Within r2SCAN+rVV10, the (111) surface of PbPo (space group Fm-3m) (ending in half a plane of Pb over Po, from the bulk band edges) is found to have an ionization potential of 4.3 eV.